First-principles data

compound, symmetry, case, theory, remark, result
antiperovskite K3OI, -, "temperature: 900, bands: hse06, carriers: holes, doping: 19", strained cells' stresses (r²SCAN), -, longitudinal elastic stiffness given to AMSET 42 GPa
Ba4Bi2Cd2O10(O2), Cm, -, DFT-r2SCAN, -, modulus of elasticity in shear 36 GPa; Young's modulus E 95 GPa
Ti2WZn, Fm-3m, -, DFT-r2SCAN, -, net spin moment 0.0 μB per atom
potassium plutonium boride (K7PuB48), Pm-3m, -, DFT-r2SCAN, -, atomic volume 11 Å³ per atom
(01-15) ZnSi2Se surface, R3m, -, DFT-r2SCAN, may be polar, surface energy σ 1.0 J/m^2
(011) intermetallic Hf2IrAl3 surface, Ama2, -, DFT-r2SCAN, -, surface energy σ 2.0 J/m^2
Rb4Ga4Ge19, P-43n, -, DFT-r2SCAN, -, density ρ 5.26 g/cc; formation energy ΔEcp relative to the most competing phases -73 meV atom⁻¹; cohesion energy 3.45 eV per atom
α-aluminium trifluoride, -, -, DFT-r2SCAN, -, "lattice thermal conductivity along the most conductive direction at 300 K (BTE, r2SCAN) 25.34 W/mK"
CdInGeAsSeBr2, P3m1, -, r²SCANh, -, E_form -0.7 eV per atom
cobalt silicide (Co3Si8), Pm-3m, -, DFT-r2SCAN, -, atomic volume 13 Å³ per atom
trifluoramine, P213, -, DFT-HSE06, -, calculated bandgap energy 8.9 eV
scandium technetium carbide (Sc3TcC4), Immm, -, DFT-r2SCAN, -, atomic volume 12 Å³ per atom
TlCuSe4, P21/c, -, r²SCAN+rVV10, -, net spin moment 0.0 μB per atom
cesium tantalum oxide (CsTa3O8), Cmcm, -, DFT-HSE06, -, calculated lowest direct bandgap 4.90 eV; calculated band gap in the presence of spin-orbit coupling 4.77 eV; density ρ 6.74 g/cc; formation energy ΔEcp relative to the most competing phases 18 meV atom⁻¹
ScZr3Os4, Im-3m, (321) surface, DFT-PBEsol, -, surface energy σ 2.8 J/m^2
manganese chromium oxide (Mn3CrO4), Cmmm, carriers: holes, DFT-HSE06, without spin-orbit coupling, hole mass mh along the lowest-mass direction with the HSE06 hybrid functional 1.35 m_0; HSE06 hole effective mass along the heaviest direction 5.99 m_0; assured hole density-of-states effective mass (HSE06) 4.48 m_0; Nv*K* for holes (HSE06) 2.5; assured hole complexity factor calculated with the HSE06 hybrid functional 2.5; minimum same-k energy spacing between the topmost valence band and the next near the valence band maximum in HSE06 0.49 eV
Ir4Sb9As3, R3, (02-21) surface, DFT-r2SCAN, may be polar, surface energy σ 1.0 J/m^2
aluminium antimonide, -, "temperature: 300, bands: hse06, carriers: electrons, doping: 19", perturbation theory (r²SCAN), -, ε∞ used in AMSET 10.2
HfCl2, P63/mmc, -, HSE06+D3, -, atomic volume 20 Å³ per atom
vanadium molybdenum oxide (V2Mo2O11), P1, -, r²SCAN+rVV10, -, density ρ 3.94 g/cc; formation energy ΔEcp relative to the most competing phases 35 meV atom⁻¹; cohesion energy 5.80 eV per atom
Ca2V2O7, C2/m, -, DFT-r2SCAN, -, compression modulus 79 GPa
cesium tin antimonide (CsSn3Sb3), Pnma, temperature: 300, "Boltzmann equation in PET-MAD, on a structure that the potential relaxed and DFT didn't", -, MLIP-BTE ⟨κ_lat⟩ at 300 K 0.93 W/mK; largest eigenvalue of the κl tensor at 300 K (MLIP + BTE) 1.96 W/mK; smallest principal value of the MLIP-based BTE lattice thermal conductivity tensor at 300 K 0.34 W/mK; highest-to-lowest directional ratio of lattice thermal conductivity κl at 300 K obtained by solving the BTE with a machine learning potential (MLP) 5.80; direction-averaged LTC in the isotopically pure limit at 300 K (MLP-based phonon BTE) 0.94 W/mK; average fractional linewidth Γ/ω at T = 300 K from the phonon BTE with an ML potential 1.51 %
cesium zinc phosphide (CsZnP), Cmce, -, r²SCAN+rVV10, -, calculated bandgap energy 1.0 eV
nickel iron gallium telluride (NiFe2GaTe2), P63/mmc, "double counting: fixed, bands: r2scan, kelvin: 600, wavelength: 5000", "r²SCAN+DMFT at 600 K with no U on the anions and a fixed double counting, paramagnetic, from the conductivity under 0.5 eV", -, "ħω_p (DMFT, σ(ω) integrated from 0 to 0.5 eV) 3.10 eV"
(100) intermetallic LiGa2Al surface, P4/mmm, -, DFT-r2SCAN, -, surface energy σ 0.8 J/m^2
magnesium palladium arsenide (MgPdAs), I4/mmm, -, DFT-PBEsol, -, net spin moment 0.0 μB per atom
lutetium niobium oxide (LuNbO3), Pnma, -, r²SCAN with independent particles and HSE06's gap, -, variation of the optical absorption onset with polarisation 0.05 eV; ion-clamped dielectric constant within the independent-particle approximation (IPA) 8.74; maximum theoretical power conversion efficiency (PCE) of a solar absorber layer 500 nm thick 27.4 %; absorption coefficient at 589 nm 27.17 per μm
strontium aluminum silicide (SrAl5Si), P4/mmm, -, DFT-r2SCAN, -, net spin moment 0.0 μB per atom
aluminum boride (Al2B5), C2/m, spin-orbit: if heavy, r²SCAN with the coupling to phonons, -, "γ (r2SCAN, with SOC correction if any) 3.37 mJ/(mol K²)"
lanthanum indium oxide (La3In5O12), Ia-3d, (110) slab, DFT-r2SCAN, -, surface energy σ 1.6 J/m^2
molybdenum iridium boride (Mo5IrB4), P4/m, -, DFT-r2SCAN, -, net spin moment 0.0 μB per atom
intermetallic LaPr4Ga, P-3m1, -, DFT-r2SCAN, -, modulus of elasticity in shear 17 GPa; Young's modulus E 43 GPa